B3LYP-D4/C-PCM with no outer waters run on Ga(C7H4O3)(H2O)4⁺ (aq), octahedral, singlet, ligand bound by 1 carboxyl O and 1 phenolic O; ligand, in any protonation state: salicylate finished: bond length from Ga to the ligand's phenolic O = 1.877 Å, bond length from Ga to the ligand's carboxyl O = 1.902 Å, shortest bond length from Ga to water = 2.038 Å, longest bond length from Ga to water = 2.064 Å